formula & symmetry & system & functional & remark & result \\
\hline
thermal ALD of Mo on Mo(110) from Mo(C6H6)2, then O2, then H2 & - & doses: 10 Pa for 2 s then 100 Pa for 10 s then 100 Pa for 10 s, with 5 s purges & a mean-field microkinetic model on RPBE//rev-vdW-DF2 (worse than guessing on published processes) & this model missed its lab check; the model has no sink for the precursor's carbon, so any that stays limits growth; saturation is unsure, as dense layers rebuild the surface; unlimited, CVD-like growth from an endless supply of gas, with solid Mo2C favoured; the precursor alone deposits more if its residues can form a compound & net growth per cycle (GPC) of Mo at 300 °C 40 atoms/nm²; net growth per cycle (GPC) of Mo at 400 °C 37 atoms/nm² \\
M-phase (P21/c) HfO2 (011) film with 8 layers of metal ions and vacuum on both sides & - & HCl coverage of 1 per 37 Å² on each side & one-shot HSE06 on r2SCAN+rVV10 orbitals and geometries & not checked against measurements; sensitive to the arrangement of H; the k-mesh can miss a band edge & two-surface average ionization energy (IE) 8.73 eV; EA (average of both surfaces) 2.84 eV; calculated E_gap (counting any surface states) 5.89 eV \\
polar orthorhombic (Pca21) Hf0.5Zr0.5O2 with La on 6.25% of the cation sites, Ti on 3.12% of the cation sites and compensating vacancies on 1.56% of the O sites & - & stress-free, one quasi-random Zr15Hf14La2TiO63 cell & r2SCAN+rVV10 & - & average Bader charge of La 2.14 e; average Bader charge of Hf 2.72 e; average Bader charge of Zr 2.69 e; average Bader charge of Ti 2.34 e; average Bader charge of O -1.35 e \\
SiCl4/α-cristobalite SiO2(101) with 4.9 OCH3 nm⁻² & - & intact molecule, surface coverage 0.61 nm^-2 & r2SCAN+rVV10 & not checked against measurements; distant slab atoms move, so it may depend on the cell's size; at best metastable, as a reacted form is lower in r2SCAN+rVV10 & binding energy to the surface (negative if bound) -0.39 eV \\
phosphosilicate glass with one P to eight Si (modelled as Si32P4O74) & - & reaction Si-O + HCl → Si-Cl + H-O of one molecule with one Si-O bond, at one 1.61 Å bond picked as typical, with the attacked Si bonded to 4 O, and the leaving O to 2 Si at an angle of 158° to the bond, in the product & r2SCAN+rVV10 & the glass is a bond-switching model & distance between the attacked Si and the leaving O 3.51 Å; Si(attacked)–Cl(molecule) distance 2.01 Å; d(Cl_molecule–H_transferred) 3.38 Å; leaving O–transferred H separation 0.97 Å \\
system of one Si atom and an unsupported graphene layer with one vacant C site & - & at the transition state for permeation & r2SCAN+rVV10 & within the noise & harmonic wavenumber of the guest with the sheet held still (3rd highest mode, negative if imaginary) -58 cm-1 \\
amorphous Si3N4 with 4.3 NH2 and 4.3 NH per 100 Å² of surface & - & reaction N-H* + HfCl4 → N-HfCl3* + HCl at a full inhibitor layer of benzenethiol (bound by PhSH + NH2* → C6H5S* + NH3; 3.4 per nm²), surface cell area 1.16 nm² & r2SCAN+rVV10 & one patch of a glass that a learned potential made; the slab has a lower form & transition-state Hf–N distance (reacting atoms) 2.06 Å; shorter reacting N–H bond distance at the saddle point 1.49 Å; reacting N-H distance at the transition state (longer of two) 3.51 Å; transition-state Hf–Cl distance (reacting atoms) 3.90 Å; transition-state H–Cl distance (reacting atoms) 1.43 Å \\
amorphous InGaZnO4 of low density (4.75 g/cm³) & - & O atom (bonded to 1 In, 1 Ga and 2 Zn; 2.91 Å from the defect) at interstitial H (charge +1; as a hydroxyl; nearest metals In at 2.6 Å, In at 2.6 Å, Zn at 2.8 Å, In at 2.8 Å and Zn at 3.0 Å) & DFT-r2SCAN & not checked against measurements; a learned potential made the glass; without the cell's charged background, about 0.2 eV higher per unit of positive charge; with the core hole its sign may differ & O 1s binding energy shift in the initial-state approximation, relative to the O mean in the pristine film 0.41 eV; initial-state oxygen 1s core-electron binding energy minus that of the same atom without the defect 0.20 eV \\
MgZn2-type Cu2Cd & - & - & RPBE & not checked against measurements & product of bulk resistivity and electron mean free path for current along a, with constant mean free path 9.29 ×10⁻¹⁶ Ω m²; ρλ along the c axis at constant λ 10.7 ×10⁻¹⁶ Ω m²; ρλ averaged over directions at constant λ 9.72 ×10⁻¹⁶ Ω m² \\
lone Ga atom on substrate-free pristine single-layer graphene & - & at its adsorption site & r2SCAN+rVV10 & this method missed its lab check & out-of-plane distance from the center plane of the sheet 2.16 Å \\
Al0.75Sc0.25N with 16.7% cation-site La doping in the layered-hexagonal (h-BN-type) phase, layers held planar & - & +2% biaxial strain relative to the wurtzite phase's (0001) plane, one Al28Sc12La8N48 SQS cell & DFT-PBEsol & not checked against measurements & unit-cell dimension a 3.435 Å; c-axis lattice parameter 4.681 Å \\
polar orthorhombic (Pca21) Hf0.5Zr0.5O2 with Sc on 6.25% of the cation sites and compensating vacancies on 1.56% of the O sites & - & in-plane cell vectors of the polar phase's (111) plane scaled by 0% biaxial strain, own orientation of lowest energy, one special quasi-random Hf15Zr15Sc2O63 cell & DFT-r2SCAN & not checked against measurements & energy relative to the polar orthorhombic Pca2_1 film -0.1 meV per formula unit \\
solid Cu(C7H12NS2)2 (C7H12NS2 has SMILES S=C([S-])N1CCCCCC1) & - & crystal of discrete molecules packed in P21/c, 2 f.u. in the primitive cell & PBE0-D4//rev-vdW-DF2 & the same calculation in rev-vdW-DF2 missed its lab check on differences between like compounds & static-lattice sublimation energy 169.9 kJ/mol; Δ_subH at 298 K (approximated by static Δ_subE − 2RT) 165.0 kJ/mol; DFT-D4 dispersion term in the electronic sublimation energy 183.2 kJ/mol \\
Si(100)-(2×1) with the dangling bond of every dimer atom saturated by one H & - & C atom (in C4H10Al; bonded to 2 H, C and Al; one of 2 alike) of the adsorbed product of the step Si-H* + AlEt3 → Si-AlEt2* + C2H6, surface concentration Γ = 0.85 nm⁻² & PBEsol ΔSCF on r2SCAN+rVV10 geometries & its lab check passed, but had no case like this; the product may have lower forms & C 1s binding energy (referenced to the vacuum level of the adsorbate-free surface, calibrated to one measured line) 288.41 eV \\
aqueous Si–N hydrolysis of the SiF3-N(SiH3)2 cluster model of SiN_x with water as the attacking species & - & pure water, 3 explicit water molecules added, via the associative pathway & PBE0-D3(BJ)/SMD//B3LYP-D4 & this method missed its lab check; the change with temperature is unreliable; ωB97M-V's Si-N barriers are far below those from measured etch rates & log10(k_Eyring/s⁻¹) per bond at 80 °C in pure water 6.5; log10(k_Eyring/s⁻¹) per bond at 160 °C in pure water 6.5 \\
SiClN(C(CH3)(NCH3))(CH3) adsorbed on Ru/Si-terminated CsCl-type RuSi(110) & - & - & r2SCAN+rVV10//rev-vdW-DF2 & the same calculation in rev-vdW-DF2 missed its lab check & formation energy relative to CH4(g), NH3(g), SiH4(g), HCl(g) and H2(g) 1.84 eV \\
clean Rh(111) surface & - & surface Rh atom (bonded to 9 Rh, and to C of the adsorbate; 0.1 Å above the adsorbate-free surface's top heavy atom; one of 6 alike) beside reacted Mo(CO)6 (split into C4MoO4 (on Rh) and 2 × CO (on Rh)), surface concentration Γ = 1.01 nm⁻² & r2SCAN ΔSCF on r2SCAN+rVV10 geometries & its lab check passed, but had no case like this; other products may be lower & binding energy of the Rh 3d5/2 photoemission line (zero at the Fermi level, calibrated using one measured line) 306.89 eV; Rh 3d5/2 chemical shift referenced to the substrate's own Rh 3d5/2 line -0.33 eV; Rh 3d5/2 XPS shift due to initial-state effects, measured from the substrate's own peak -0.47 eV; final-state relaxation term in BE(Rh 3d5/2) − BE(substrate Rh 3d5/2) 0.14 eV \\
B2 RuAl & Pm-3m & indium-for-ruthenium substitution & RPBE & not checked against measurements & diagonal component of the isotropic elastic dipole tensor, P11 = P22 = P33 (positive for lattice expansion) 10.4 eV \\
M-phase (P21/c) ZrO2 (-101) film with 8 layers of metal ions and vacuum on both sides & - & HF coverage of 3 per 35 Å² on each side & LDA on r2SCAN+rVV10 geometries & not checked against measurements; sensitive to the arrangement of H & unsigned vacuum potential jump ΔV_vac between opposite faces 0.00 eV \\
single Y atom on freestanding monolayer h-BN with a divacancy & - & at its adsorption site & r2SCAN+rVV10 & this method missed its lab check & out-of-plane distance from the center plane of the sheet 1.55 Å \\
gas-phase ligand exchange Si(CH3)3(N(CH3)2) + AlCl3 → SiCl(CH3)3 + Al(N(CH3)2)Cl2 & - & - & transition-state theory with Eckart tunneling on ωB97M-V//ωB97X-D3(BJ) & not checked against measurements; overstated, as the saddle lies below the reactants; the pair may be trapped as a complex & high-pressure-limit log₁₀(reaction efficiency per collision) at 100 °C -5.6; high-pressure-limit log₁₀(reaction efficiency per collision) at 200 °C -5.9; high-pressure-limit log₁₀(reaction efficiency per collision) at 300 °C -6.1; high-pressure-limit log₁₀(reaction efficiency per collision) at 400 °C -6.2 \\
CCH2CHC/Ir(211) & - & - & r2SCAN+rVV10//rev-vdW-DF2 & the same calculation in rev-vdW-DF2 missed its lab check & formation energy relative to CH4(g) and H2(g) 3.51 eV \\
Si dangling bond with two Si and one O back bonds near the Si(001)/SiO2 interface & - & 1.2 Å into the Si from interface 1, total charge 0, reaction: Si-H + H′2 → Si-H′ + HH′ & DFT-HSE06 & one path at one site in one model; this method missed its lab check & initial-state energy EIS referenced to the isolated neutral passivated dangling bond and H2(g) 0.01 eV; energy of the activated complex (ref. charge-neutral passivated site alone and free H2) 2.09 eV; ΔE of the final state (reference: passivated site alone at q = 0 and free H2) 0.57 eV \\
amorphous SiC:H dielectric whose H atomic fraction is 42% (represented by Si40C44H60) & - & reaction Si-H + H2 → Si-H + H2 of one molecule with one Si-H bond, cleavage of one typical 1.5 Å bond between the attacked Si (bonded to 1 H, 3 C) and H (bonded to 1 Si) & PBE0-D3(BJ) on r2SCAN+rVV10 geometries & barely checked against measurements; the glass is a bond-switching model; other bonds change too; probably about 0.2 eV too low, to judge by coupled cluster on molecules & barrier height ΔE‡ relative to the infinitely separated molecule and glass 2.55 eV; reaction barrier measured from the molecule's most stable state beside the bond 2.18 eV \\
N(CH3)2 ligand dissociation on Al/Rh-terminated RhAl(110) (Al(N(CH3)2)F* → AlF* + N(CH3)2*) & - & - & RPBE//rev-vdW-DF2 & this method puts whole depositions too far uphill & reaction energy for separately adsorbed reactants and products 0.56 eV \\
wurtzite GaN & P63mc & ruthenium-for-gallium substitution, net spin moment: 3 μB for charge 0, 4 μB for charge -1, metastable defect configuration for charge 0 & DD-r2SCAN & a lower electronic state was found; the spin is unsure; such values missed their lab check & Franck–Condon relaxation energy in charge state 0 after a vertical transition from charge state -1 0.75 eV; Huang–Rhys factor on the q = 0 potential energy surface, starting from the q = -1 structure 25; effective vibrational quantum ħΩ at charge 0 along the generalized coordinate Q between charge states 0 and -1 26 meV; Franck–Condon relaxation energy in charge state -1 after a vertical transition from charge state 0 0.80 eV; Huang–Rhys factor on the q = -1 potential energy surface, starting from the q = 0 structure 25; effective vibrational quantum ħΩ at charge -1 along the generalized coordinate Q between charge states 0 and -1 27 meV \\
Hf0.5Zr0.5O2, tetragonal, S.G. P42/nmc, cation sites 6.25% Y and 6.25% Ta & - & in-plane cell vectors of the polar phase's (001) plane scaled by -2% biaxial strain, own orientation of lowest energy, one special quasi-random Hf14Zr14Y2Ta2O64 cell & r2SCAN+rVV10 & - & mean Born dynamical charge of Y 4.01 e; mean Born dynamical charge of Hf 5.32 e; mean Born dynamical charge of Zr 5.40 e; mean Born dynamical charge of Ta 6.12 e; mean Born dynamical charge of O -2.66 e \\
CH2OH adsorbed on Ru(10-15) precovered with 1.8 PhEt per nm² & - & 1.69 nm² cell, PhEt: ethylbenzene & r2SCAN+rVV10//rev-vdW-DF2 & the same calculation in rev-vdW-DF2 missed its lab check on clean surfaces & formation energy referenced to gas-phase CH4, H2O and H2 0.88 eV \\
(010) surface of YF3 & - & reaction YCl* + F* + HCl(g) → YCl2* + HF(g) at a top Y atom (originally bonded to 8 F), 1.66 nm² supercell & rev-vdW-DF2//r2SCAN+rVV10 & not checked against measurements & ligand uptake energy (negative = exothermic) 0.16 eV \\
h-BN & P63/mmc & interstitial H next to interstitial H, at the measured lattice, charge 0, atom: B with 3 N at 1.45 Å, 2.3 Å from the defect & r2SCAN ΔSCF & such values missed their lab check, which had only other elements & B 1s BE shift vs. pristine crystal 0.02 eV; initial-state contribution to the B 1s core-level shift relative to the perfect crystal 0.05 eV; final-state contribution to the B 1s core-level shift relative to the perfect crystal -0.03 eV \\
aqueous cleavage of the Si-Si bond of Si(OH)3-SiH2CH3 (a cluster model of carbon-doped silicon) by OH⁻ & - & microsolvated by 3 extra waters, 1 mol/L etchant, associative route & DLPNO-CCSD(T)/CBS//B3LYP-D4 plus ωB97M-V/SMD solvation & this method missed its lab check; B3LYP-D4 and ωB97M-V disagree, so the saddle may be misplaced & Δ‡G at 25 °C (greatest increase from the reactants or any preceding local minimum) 53.3 kJ/mol; per-bond log10 TST rate (rate in s⁻¹) for 1 M etchant at T = 25 °C 3.5 \\
amorphous phase of In-Ga-Zn-O with 4:2:3 cation stoichiometry & - & O atom (bonded to 3 In and 1 Zn; 3.21 Å from the defect) at an O vacancy (charge 0; the missing O was bonded to 3 In and 1 Zn; nearest metals In at 1.8 Å, Zn at 1.8 Å, In at 2.5 Å, In at 3.1 Å and Zn at 3.6 Å) & LAK on r2SCAN geometries & such values missed their lab check; a learned potential made the glass & ¹⁷O quadrupolar coupling constant C_Q -2.71 MHz \\